Computed values

amorphous multicomponent oxide with In, Ga and Zn cations in a mole ratio of 4:1:1, hydroxyl's H at interstitial H (charge +1) by DFT (r2SCAN) (remark: such values missed their lab check, which had only other elements; a learned potential made the glass; some sites aren't minima in HSE06; some sites include a lasting rearrangement of the glass) => size of the quadrupole coupling C_Q of ²H (mean over the 5 sites where its O is bonded to 3 In) 0.238 MHz
CoCp(CO)2 adsorbed on Ge(100)-(2×1), with one H on each dimer atom, coverage 0.78 per nm², intact by r2SCAN+rVV10 => minimum nonbonded C(ads)···H(surf) distance 2.72 Å, maximum change in Co–C bond length upon adsorption 0.030 Å, maximum adsorption-induced C–C bond length change 0.017 Å
second transition state in the aqueous cleavage of the Si-O bond of Si(OH)-O at a corner of the prism Si6O9, on the edge between its two triangles, whose other corners bear H (a cluster model of SiO2) by F⁻, 3 further explicit waters, etchant at 1 mol/L, associative path; at this point: Si-O breaks by B3LYP-D4/C-PCM => distance between the central Si and the leaving O 2.399 Å, modulus of the imaginary frequency ω_i 134 1/cm
individual ruthenium adatom on a two-monolayer pseudomorphic palladium film on Mo(110) by RPBE (remark: the same calculation in r2SCAN+rVV10 missed its lab check on metal adatoms; the adatom is metastable, as it's lower once it enters or rearranges the surface; the adatom is partly embedded, or the surface buckles under it; probably depends on the cell's size; the added element's arrangement is assumed) => atomic adsorption energy with respect to the isolated atom (negative means binding) -3.725 eV
otherwise Br-terminated Si(001)-(2×1), reaction Si2H6(g) → Si2H5* + H* (dissociative adsorption) at the two atoms of one dimer (bare Si and bare Si), 2.36 nm² cell by HSE06-D3(BJ)//r2SCAN+rVV10 with a ωB97M-V cluster correction (remark: not checked against measurements) => adsorption energy before reaction (negative if bound) -0.73 eV, energy change on going from the separated reactants to the product -2.51 eV
single ruthenium atom adsorbed on the Al/Ru-terminated (103) face of Ru2Al3 in the Os2Al3 structure, ideal cut, lowest-energy termination by RPBE (remark: the same calculation in r2SCAN missed its lab check on pure metals' adatoms; a lower path may exist; uses lower magnetic states in which it wasn't relaxed) => migration energy barrier transverse to [010] 2.11 eV, sum of formation and migration energies for diffusion across [010], stoichiometric composition at 300 °C 2.86 eV
gaseous OsCl3, name: osmium trichloride by PBE0-D3(BJ)//ωB97X-D3(BJ) (remark: not checked against measurements; includes a large, rough spin-orbit shift) => VDE of the anion 3.02 eV
isolated neutral As–Ba diatomic system, lowest electronic state found, head-on collision, by centre-of-mass energy by scalar-relativistic LDA (remark: not checked against measurements) => closest-approach distance at 1000 eV 0.674 Å, closest-approach distance at 3000 eV 0.4751 Å
the aqueous equilibrium [Co(H2O)6]²⁺ + C3H5NO2S²⁻ ⇌ [Co(C3H5NO2S)(H2O)3] + 3 H2O, ligand, in any protonation state: L-cysteinate by ωB97M-V/SMD//B3LYP-D4 with no outer waters (remark: this method missed its lab check; the method's mean absolute error on like measurements is 8.1 log units) => log10 of the stability constant at 25 °C 26.4, standard reaction free energy ΔG° at 25 °C -150.5 kJ mol⁻¹
gas-phase reaction MoF → Mo + F by a collision-limit estimate on r2SCAN-D4//PBE0-D3(BJ) (remark: not checked against measurements) => log10 of an upper bound on the high-pressure rate constant in s⁻¹ at 200 °C -36.8, log10 of an upper bound on the high-pressure rate constant in s⁻¹ at 300 °C -27.8, log10 of an upper bound on the high-pressure rate constant in s⁻¹ at 400 °C -21.5
hydroxylated m-ZrO2(-111) with 4.5 × 10¹⁴ bridging OH/cm², H2O adsorbed on a full inhibitor layer of acetic acid (bound by AcOH + OH* → C2H3O2* + H2O; 4.5 per nm²), 1.33 nm² cell by transition-state theory on r2SCAN+rVV10 (remark: this method missed its lab check on layers' densities and losses) => k_B T² d ln k_des/dT for molecular desorption at 250 °C 1.12 eV, log10 A (s⁻¹), molecular desorption, 250 °C 16.4, base-10 logarithm of the rate constant for desorption of the intact molecule in s⁻¹ at 150 °C 3.1, base-10 logarithm of the rate constant for desorption of the intact molecule in s⁻¹ at 250 °C 5.6, base-10 logarithm of the rate constant for desorption of the intact molecule in s⁻¹ at 350 °C 7.3, base-10 logarithm of the rate constant for desorption of the intact molecule in s⁻¹ at 450 °C 8.6
AlH(CH3)2Cl(ads) + TiCl3(ads) → Ti(CH3)Cl3(ads) + AlH(CH3)Cl(ads) on Al-terminated γ-TiAl(110) by harmonic transition-state theory on r2SCAN+rVV10//rev-vdW-DF2 (remark: the same calculation in rev-vdW-DF2 missed its lab check on barriers; a bond is so stretched that an adsorbate may be little more than its pieces; the energy of spin polarization is rev-vdW-DF2's; the slab's lower magnetic state isn't used) => log10 of the forward rate constant in site⁻¹ s⁻¹ at 200 °C and unit coverages 5.0, log10 of the forward rate constant in site⁻¹ s⁻¹ at 300 °C and unit coverages 6.2, log10 of the forward rate constant in site⁻¹ s⁻¹ at 400 °C and unit coverages 7.1
F-terminated Si0.5Ge0.5(100)-(2×1) with one F per dimer atom, etch step (*GeF)(*Si)2SiF + HF(g) → (*GeF)(*Si)SiF2 + *SiH (HF breaking the Si-Si back bond), at the Si that starts bonded to F at 1.60, Si at 2.35, Si at 2.36 and Ge at 2.47 Å, whose 2.36 Å bond breaks, 1.22 nm² cell by r2SCAN+rVV10 (remark: one random arrangement of the alloy) => Si-F distance at the transition state (a bond that the reaction forms) 1.86 Å, Si-H distance at the transition state (a bond that the reaction forms) 2.00 Å, scissile F–H bond length in the transition structure 1.04 Å, TS bond distance of the Si–Si bond cleaved in the reaction 2.81 Å, transition-state imaginary frequency ν‡ (lower limit) 459 1/cm
IrAl (Pm-3m), one Cl atom captured by the Ir monovacancy, Cl next to 8 Al and 1 Ir, including the vacancy's formation, Cl taken from HCl with release of H2, removed Ir referred to the pure element by r2SCAN+rVV10 on rescaled r2SCAN geometries (remark: not checked against measurements; the real crystal is probably full of vacancies, unlike this ideal one) => energy of solution ΔE_sol (ZPE not included) 5.37 eV, E_sol incl. r2SCAN ZPE 5.36 eV
interstitial H in amorphous In-Zn oxide (In:Zn = 1:3), 153-atom sample no. 1, Fermi level at the conduction band minimum, against ½H2 by HISS (remark: a learned potential made the glass; not checked against measurements; includes a lasting rearrangement of the glass) => formation energy E_f at the most favorable site for OH with two neighboring trapped electrons at charge -1 -0.32 eV
2H-MoS2, N at an interstitial site by DD-RSH-CAM (remark: a lower state may be missing; this method missed its lab check on levels) => full width at half maximum of the emission band at room temperature for electron capture at charge 0 0.20 eV
dissociation of adsorbed AlH3 into AlH2* and H* on Al-terminated Al3Ti(110) by optB88-vdW//rev-vdW-DF2 (remark: this method puts whole depositions too far uphill) => reaction energy for separately adsorbed reactants and products 0.10 eV
amorphous InGaZnO4 with a low mass density of 5.53 g cm⁻³, O atom (bonded to 2 In and 1 Ga; 3.73 Å from the defect) at interstitial H (charge +1; as a hydroxyl; nearest metals In at 2.6 Å, In at 2.7 Å, Zn at 2.8 Å, Zn at 3.0 Å and In at 3.1 Å) by DFT (r2SCAN) (remark: such values missed their lab check; a learned potential made the glass) => ¹⁷O C_Q 5.37 MHz, quadrupolar asymmetry parameter η_Q 0.43
amorphous multicomponent oxide with In, Ga and Zn cations in a mole ratio of 1:2:1, O atom (bonded to 1 In, 1 Ga and 2 Zn at 1.90 to 2.16 Å), defect-free, quenched sample 1 by HSE06 on r2SCAN geometries (remark: such values missed their lab check; a learned potential made the glass) => ¹⁷O C_Q -1.93 MHz
bare W(110), reaction Hf(NMe2)4 → C8H23HfN4* + H* (by C-H scission; Hf(NMe2)4 = tetrakis(dimethylamido)hafnium) at a full inhibitor layer of 1,2,4-triazole (bound by triazole → C2H3N3*; 2.7 per nm²), less one molecule per cell,, 1.48 nm² cell by r2SCAN+rVV10 => QTAIM charge of the reacting W atom at the transition state 0.24 e, QTAIM charge of the reacting C atom at the transition state 0.14 e, QTAIM charge of the reacting H atom at the transition state -0.14 e
AlN(0001), with OH on three in four of the top Al atoms and H2O on the rest, surface O atom (bonded to H and Al; accepting an H bond from O, donating an H bond to Cl; level with the adsorbate-free surface's top heavy atom) beside intact adsorbed HfCl4, coverage 1.00 per nm² by r2SCAN on r2SCAN+rVV10 geometries (remark: the slab has an unscreened polarization field; the surface is metastable, as it has a lower form; at best metastable, as a reacted form is lower; a bond of the surface opens) => ground-state Bader charge of O -1.46 e, atoms-in-molecules (AIM) charge on O with the core vacancy present and its charge counted -0.89 e
gaseous V(SH)4, name: tetrakis(sulfanyl)vanadium by B2GP-PLYP-D3(BJ)//ωB97X-D3(BJ) (remark: not checked against measurements; spin-contaminated) => VDE of the anion 2.94 eV
H-covered 4H-SiC(0001), reaction H* → H(g) (desorption of a radical) at a surface Si atom, 0.98 nm² cell by RPBE//r2SCAN+rVV10 (remark: not checked against measurements) => desorption energy (E_des) 3.71 eV
Sn_Zn with added H near the a-Al2O3/a-InGaZn4O7 interface, 6.8 Å into the amorphous InGaZn4O7 from interface 1 by hybrid DFT (HSE06) (remark: one site in one model; not checked against measurements) => passivation reaction energy referenced to H2 molecules, with the Fermi level at mid-gap of amorphous InGaZn4O7 (negative = exothermic) -1.22 eV